Simulation summary

According to Meep, on r2SCAN, LiYSn in #189 has a wire-grid extinction ratio at 248 nm of 23.5 dB and a wire-grid transmittance at 248 nm of 44 %.

According to r2SCAN+rVV10, the (301) surface of RbInTe2 in I4/mcm has a surface energy of 0.36 J/m².

At the r2SCAN+rVV10 level, LuP3O9 in #9 shows an energy of formation of -2.73 eV per atom.

According to HSEsol, Ti5Nb2O14 in Cmmm has an energy of formation of -3.11 eV per atom.

According to r²SCAN, Sr3Mg7Ga4 in C2/m has an energy of formation of -0.29 eV per atom.

At the the Boltzmann equation for a metal (r2SCAN, scaled by Ziman's formula, with PBEsol's spin-orbit correction) level, LiPt3Be2 in P4/mmm (spin-orbit: if heavy) shows a phonon-limited resistivity at 77 K by Ziman's formula in r2SCAN, with any correction for spin-orbit coupling of 0.45 μΩ cm.

At the r²SCAN level, Ag2MgSiTe4 in #82 shows a shear modulus of 14 GPa and a Young's modulus of 38 GPa.

According to Boltzmann equation in r2SCAN, BeGeP2 in I-42d has a share of the lattice thermal conductivity that is tunnelling between modes at 300 K by the Boltzmann equation in r2SCAN of 0.34 %, a ratio of the lattice thermal conductivity in r2SCAN at 300 K in the best direction to that in the worst of 1.05, a lattice thermal conductivity in r2SCAN at 300 K in the worst direction of 66.4 W/(m K), a mean width of the phonons, as a share of their frequency, in r2SCAN at 300 K of 0.2 % and a mean lattice thermal conductivity at 300 K by the Boltzmann equation in r2SCAN of 67.57 W/(m K).

At the G0W0@HSE06 level, InSe in I4/mmm (start: HSE06) shows a least direct gap by G0W0 from HSE06 of 1.47 eV and an excess of the least direct gap over the band gap by G0W0 from HSE06 of 1.23 eV. Experiment gives InSe (rhombohedral, R3m) a smallest direct gap of 1.35 eV.

According to Boltzmann equation in r2SCAN+rVV10, rhombohedral Al4C3 has a share of the lattice thermal conductivity that is tunnelling between modes at 300 K by the Boltzmann equation in r2SCAN of 1.16 %, a ratio of the best direction's lattice thermal conductivity to the worst's at 300 K by the Boltzmann equation in r2SCAN of 1.02, a lattice thermal conductivity in its worst direction at 300 K by the Boltzmann equation in r2SCAN of 28.79 W/(m K), a mean width of the phonons, as a share of their frequency, at 300 K by the Boltzmann equation in r2SCAN of 1.17 % and a mean lattice thermal conductivity at 300 K by the Boltzmann equation in r2SCAN of 29.26 W/(m K).

According to r²SCAN, a (10-14)-oriented Mn4Co5Ga surface in #166 has a work function of 4.07 eV.

According to r2SCAN+rVV10, CdInSbTe in #160 has a shear modulus of 18 GPa and a Young's modulus of 47 GPa.